Computed values

Calculations on Ni6Ga2B [Fm-3m] with r2SCAN meta-GGA yield an E_f of -0.31 eV/atom.
Calculations on MgPt6In [P4/mmm] with r2SCAN meta-GGA yield a volume-normalised absorption cross-section of a small spherical particle in water over 400–700 nm of 13 μm²/μm³ and a volume-normalised absorption cross-section of a small spherical particle in water over 700–1350 nm of 4.5 μm²/μm³.
Calculations on Mg2AlSbO6 [R3] with GW (G0W0 from r2SCAN) yield a calculated minimum direct band gap of 6.42 eV, a quasiparticle residue at the top of the valence band of 0.79, a quasi-particle pole strength at the conduction band bottom of 0.84, a calculated E_g (with SOC) of 6.31 eV and a calculated SOC-corrected minimum direct gap of 6.42 eV.
With r2SCAN meta-GGA, we obtain for tetragonal Os4Tm5Ge10 [P4/mbm] a mean atoms-in-molecules (AIM) charge on Tm of 1.65 e, a mean atoms-in-molecules (AIM) charge on Os of -1.17 e and a mean atoms-in-molecules (AIM) charge on Ge of -0.36 e.
With HSE06 hybrid DFT, we obtain for Na3Pr2TmSe6 [C2/m] (remark: 4f levels left out) a calculated band gap of 2.56 eV.
Calculations on trigonal VSrBaF6 [P-31c] with r2SCAN+U yield a C11 of 81.6 GPa, a C12 of 52.1 GPa, a C13 of 46.9 GPa, a C33 of 49.0 GPa, a C44 of 29.1 GPa and a C15 of 5.0 GPa.
With r2SCAN shifted to the HSE06 gap, we obtain for triclinic SrP2O6 [P-1] a direct absorption edge (α = 1 μm⁻¹) of 7.82 eV, a calculated E_onset − E_g of 0.61 eV, a direct absorption edge (α = 10 μm⁻¹) of 9.11 eV, a direct-transition absorption coefficient α(589 nm) of 0.00 per μm and a photovoltaic efficiency limit of a 0.5 μm film from direct optical transitions of 0.0 %.
Calculations on CuV2Se4 [Pm] with r2SCAN meta-GGA yield a number of electrons in occupied 3d states per Cu atom of 9.7, a normalized first moment of the occupied Cu 3d projected density of states about E_F of -2.42 eV, a number of electrons in occupied 3d states per V atom of 3.7, a normalized first moment of the occupied V 3d projected density of states about E_F of -1.91 eV, a number of electrons in occupied 4p states per Se atom of 4.6 and a normalized first moment of the occupied Se 4p projected density of states about E_F of -3.19 eV.
Calculations on ScAg4 [I4/m] with r2SCAN meta-GGA yield an average interband contribution to Im(ε) in the 800–2500 nm range of 24.
With r2SCAN+rVV10 shifted to the HSE06 gap, we obtain for trigonal NpLiKCl6 [P-31c] a RI (long-wavelength limit) of 1.68, a high-frequency dielectric constant of 2.83, a n(589 nm) of 1.71, a long-wavelength birefringence of 0.018, a double refraction for 589 nm light of 0.021 and a V_d of 36.
With r2SCAN + spin-orbit coupling, we obtain for rhombohedral SnTl3Rb3O8 [R-3m] a VB spin splitting of 0.00 meV, a valence-band linear Rashba/Dresselhaus spin-splitting coefficient of 0.00 eV Å, a CB spin splitting of 0.00 meV and a CB spin-splitting coefficient α of 0.00 eV Å.
With r2SCAN+rVV10, we obtain for tetragonal AuRbSe2 [P4/mbm] an effective mass of conduction electrons within the a–b plane of 2.9 m₀ and an electron m* (∥ c) of 0.26 m₀.